According to RPBE on r2SCAN+rVV10 geometries, a shorted FeCAP made of (001)-oriented Pca21 Hf0.5Zr0.5O2 and Mo(110) electrodes (8 cation planes thick, ordered alloy, bcc Mo strained to fit the film, abrupt single-domain model, polarization counted from cubic fluorite, with Mo in place of all the outermost cations and 1 O added for each outermost cation at its top interface, polarized away from the top interface) (remark: not checked against measurements; sensitive to spin; the film became distorted at an interface) has a shift of the top interface's electron barrier from the stoichiometric interface's of 1.05 eV.
At the PBEsol on r2SCAN+rVV10 geometries level, tetragonal (P4mm) BaTiO3(001) sandwiched between short-circuited Pt(001) electrodes (17 cation planes thick, ending in TiO2, fcc Pt strained to fit the film, abrupt single-domain model, with Sn in place of all the outermost cations at its top interface, polarized toward the top interface) (remark: not checked against measurements; carriers spilled into the film in r2SCAN+rVV10, so barriers and fields reflect a pinned band edge, not the interface in the reference capacitor) shows a shift of the top interface's electron barrier from the stoichiometric interface's of 1.64 eV.
According to PBEsol on r2SCAN+rVV10 geometries, a metal-ferroelectric-metal stack of (111)-oriented Pca2_1 Hf0.5Zr0.5O2 and Ir(111) electrodes at zero bias (6 cation planes thick, ordered alloy, fcc Ir strained to fit the film, abrupt single-domain model, polarization counted from cubic fluorite, with 1/2 F added for each outermost cation at its top interface, polarized toward the top interface) (remark: not checked against measurements) has a shift of the top interface's electron barrier from the stoichiometric interface's of 0.17 eV.
At the TASK on r2SCAN+rVV10 geometries level, a SrRuO3/t-PbTiO3 (P4mm)/SrRuO3 (001) junction with RuO2-terminated electrodes at zero bias (short circuit) (17 cation planes thick, ending in PbO, cubic perovskite SrRuO3 strained to fit the film, abrupt single-domain model, with Ca in place of all the outermost cations at its top interface, polarized toward the top interface) (remark: not checked against measurements; sensitive to spin; a band edge is near the Fermi level in r2SCAN+rVV10, so carriers may spill into the film; a band edge is near the Fermi level in r2SCAN+rVV10, so carriers may spill into the film in the reference capacitor) shows a shift of the top interface's electron barrier from the stoichiometric interface's of -0.05 eV.